Formula & Space group & Functional & Result \\
\hline
Rb$_3$Ce$_2$AcTe$_6$ & C2/m, no. 12 & r2SCAN+rVV10 & density of states effective mass for electrons 23 m₀; N$_c$ at 300 K 2.8e+21 cm^-3; gap to the next-higher conduction band in the same spin channel 0.00 eV; density-of-states mass m$_d$* for holes 28 m₀; N$_V$ (300 K) 3.8e+21 cm^-3; ΔE to next VB (same spin) 0.82 eV \\
Sr3LaCu4O8 & Pmc21 & DFT-r2SCAN & density of states effective mass for electrons 1.0 m₀; N$_c$ at 300 K 2.6e+19 cm^-3; gap to the next-higher conduction band in the same spin channel 0.36 eV; hole effective mass 0.47 m₀; density-of-states mass m$_d$* for holes 0.90 m₀; N$_V$ (300 K) 2.1e+19 cm^-3 \\
HfF$_4$·3H$_2$O & P2$_1$/c, no. 14 & r2SCAN+rVV10 & density of states effective mass for electrons 4.5 m₀; N$_c$ at 300 K 2.4e+20 cm^-3; energy offset of the second conduction band from the first 0.00 eV; hole effective mass 23 m₀; density-of-states mass m$_d$* for holes 17 m₀; N$_V$ (300 K) 1.8e+21 cm^-3 \\
Tl$_2$WF$_6$ & P2$_1$/c, no. 14 & r2SCAN+U & density of states effective mass for electrons 13 m₀; N$_c$ at 300 K 1.2e+21 cm^-3; gap to the next-higher conduction band in the same spin channel 0.00 eV; energy separation to the opposite-spin conduction band minimum 0.72 eV; hole effective mass 10 m₀; density-of-states mass m$_d$* for holes 6.0 m₀ \\
Ag$_2$MgSiSe$_3$S & Cm, no. 8 & DFT-r2SCAN & density of states effective mass for electrons 0.20 m₀; N$_c$ at 300 K 2.2e+18 cm^-3; energy offset of the second conduction band from the first 1.40 eV; hole effective mass 1.1 m₀; density-of-states mass m$_d$* for holes 1.7 m₀; N$_V$ (300 K) 5.8e+19 cm^-3 \\
Pb2TiO4 & Pnma & DFT-r2SCAN & density of states effective mass for electrons 1.5 m₀; N$_c$ at 300 K 4.4e+19 cm^-3; energy offset of the second conduction band from the first 0.00 eV; hole effective mass 1.7 m₀; density-of-states mass m$_d$* for holes 2.8 m₀; N$_V$ (300 K) 1.2e+20 cm^-3 \\
ErTmAg$_2$Te$_4$ & Cmm2, no. 35 & r2SCAN+rVV10 & density of states effective mass for electrons 0.83 m₀; N$_c$ at 300 K 1.9e+19 cm^-3; energy offset of the second conduction band from the first 0.05 eV; hole effective mass 0.42 m₀; density-of-states mass m$_d$* for holes 0.41 m₀; N$_V$ (300 K) 6.7e+18 cm^-3 \\
C$_{22}$H$_{32}$MnN$_{12}$O$_{10}$ & P-1, no. 2 & r2SCAN+rVV10 & density of states effective mass for electrons 18 m₀; N$_c$ at 300 K 1.9e+21 cm^-3; gap to the next-higher conduction band in the same spin channel 0.56 eV; energy separation to the opposite-spin conduction band minimum 0.00 eV; density-of-states mass m$_d$* for holes 9.6 m₀; N$_V$ (300 K) 7.4e+20 cm^-3 \\
AgHg$_2$PO$_4$ & Pbam, no. 55 & DFT-r2SCAN & density of states effective mass for electrons 0.39 m₀; N$_c$ at 300 K 6.2e+18 cm^-3; energy offset of the second conduction band from the first 1.15 eV; hole effective mass 0.65 m₀; density-of-states mass m$_d$* for holes 0.65 m₀; N$_V$ (300 K) 1.3e+19 cm^-3 \\
rhombohedral beta-CuSCN & - & DFT-r2SCAN & density of states effective mass for electrons 6.4 m₀; N$_c$ at 300 K 4.1e+20 cm^-3; energy offset of the second conduction band from the first 1.34 eV; hole effective mass 0.87 m₀; density-of-states mass m$_d$* for holes 1.6 m₀; N$_V$ (300 K) 5.3e+19 cm^-3 \\
C$_6$H$_{15}$Cl$_3$N$_3$Sc & P2$_1$/m, no. 11 & r2SCAN+rVV10 & density of states effective mass for electrons 20 m₀; N$_c$ at 300 K 2.2e+21 cm^-3; energy offset of the second conduction band from the first 0.00 eV; hole effective mass 5.2 m₀; density-of-states mass m$_d$* for holes 7.3 m₀; N$_V$ (300 K) 4.9e+20 cm^-3 \\
Cu$_2$MnSiSe$_4$ & Pmn2$_1$, no. 31 & DFT-r2SCAN & density of states effective mass for electrons 0.57 m₀; N$_c$ at 300 K 1.1e+19 cm^-3; gap to the next-higher conduction band in the same spin channel 0.21 eV; hole effective mass 1.2 m₀; density-of-states mass m$_d$* for holes 1.4 m₀; N$_V$ (300 K) 4.3e+19 cm^-3 \\
BaSn$_2$S$_3$ & Pm, no. 6 & r2SCAN+rVV10 & density of states effective mass for electrons 0.49 m₀; N$_c$ at 300 K 8.5e+18 cm^-3; energy offset of the second conduction band from the first 0.23 eV; hole effective mass 0.55 m₀; density-of-states mass m$_d$* for holes 0.56 m₀; N$_V$ (300 K) 1.1e+19 cm^-3 \\
Cs2SrVCl6 & Fm-3m & r2SCAN+U+rVV10 & density of states effective mass for electrons 3.5 m₀; N$_c$ at 300 K 1.7e+20 cm^-3; gap to the next-higher conduction band in the same spin channel 0.01 eV; hole effective mass 8.4 m₀; density-of-states mass m$_d$* for holes 7.2 m₀; N$_V$ (300 K) 4.9e+20 cm^-3 \\
Nd$_2$OsO$_5$ & I4/m, no. 87 & DFT-r2SCAN & density of states effective mass for electrons 4.8 m₀; N$_c$ at 300 K 2.6e+20 cm^-3; gap to the next-higher conduction band in the same spin channel 0.39 eV; hole effective mass 5.3 m₀; density-of-states mass m$_d$* for holes 7.2 m₀; N$_V$ (300 K) 4.9e+20 cm^-3 \\
Bi$_3$TiNbO$_9$ & P2$_1$, no. 4 & DFT-r2SCAN & density of states effective mass for electrons 2.5 m₀; N$_c$ at 300 K 1e+20 cm^-3; energy offset of the second conduction band from the first 0.01 eV; hole effective mass 3.5 m₀; density-of-states mass m$_d$* for holes 5.7 m₀; N$_V$ (300 K) 3.4e+20 cm^-3 \\
NaAg$_3$F$_6$ & Amm2, no. 38 & DFT-r2SCAN & density of states effective mass for electrons 6.1 m₀; N$_c$ at 300 K 3.8e+20 cm^-3; gap to the next-higher conduction band in the same spin channel 0.32 eV; hole effective mass 7.0 m₀; density-of-states mass m$_d$* for holes 6.0 m₀; N$_V$ (300 K) 3.7e+20 cm^-3 \\
EuRhF$_6$ & P-1, no. 2 & DFT-r2SCAN & density of states effective mass for electrons 13 m₀; N$_c$ at 300 K 1.1e+21 cm^-3; gap to the next-higher conduction band in the same spin channel 2.31 eV; energy separation to the opposite-spin conduction band minimum 2.39 eV; hole effective mass 5.1 m₀; density-of-states mass m$_d$* for holes 5.2 m₀ \\
MgMn$_2$Ge$_4$O$_{12}$ & C2, no. 5 & r2SCAN+U & density of states effective mass for electrons 1.6 m₀; N$_c$ at 300 K 5e+19 cm^-3; gap to the next-higher conduction band in the same spin channel 0.38 eV; energy separation to the opposite-spin conduction band minimum 1.90 eV; hole effective mass 6.1 m₀; density-of-states mass m$_d$* for holes 6.2 m₀ \\
Bi$_2$O(SO$_4$)$_2$ & P-1, no. 2 & DFT-r2SCAN & density of states effective mass for electrons 3.2 m₀; N$_c$ at 300 K 1.5e+20 cm^-3; energy offset of the second conduction band from the first 0.23 eV; hole effective mass 19 m₀; density-of-states mass m$_d$* for holes 10 m₀; N$_V$ (300 K) 8.2e+20 cm^-3 \\
TbOAt & P4/nmm, no. 129 & r2SCAN+rVV10 & density of states effective mass for electrons 5.2 m₀; N$_c$ at 300 K 3e+20 cm^-3; energy offset of the second conduction band from the first 0.00 eV; hole effective mass 0.55 m₀; density-of-states mass m$_d$* for holes 3.0 m₀; N$_V$ (300 K) 1.3e+20 cm^-3 \\
KGdBeS$_3$ & Cmcm, no. 63 & DFT-r2SCAN & density of states effective mass for electrons 0.96 m₀; N$_c$ at 300 K 2.4e+19 cm^-3; gap to the next-higher conduction band in the same spin channel 0.14 eV; hole effective mass 1.2 m₀; density-of-states mass m$_d$* for holes 3.3 m₀; N$_V$ (300 K) 1.5e+20 cm^-3 \\
CsKTe & P4/nmm, no. 129 & r2SCAN+rVV10 & density of states effective mass for electrons 0.28 m₀; N$_c$ at 300 K 3.7e+18 cm^-3; energy offset of the second conduction band from the first 0.51 eV; hole effective mass 2.1 m₀; density-of-states mass m$_d$* for holes 4.0 m₀; N$_V$ (300 K) 2e+20 cm^-3 \\
RbBa$_2$Cl$_5$ & Immm, no. 71 & r2SCAN+rVV10 & density of states effective mass for electrons 0.94 m₀; N$_c$ at 300 K 2.3e+19 cm^-3; energy offset of the second conduction band from the first 0.08 eV; hole effective mass 20 m₀; density-of-states mass m$_d$* for holes 13 m₀; N$_V$ (300 K) 1.2e+21 cm^-3 \\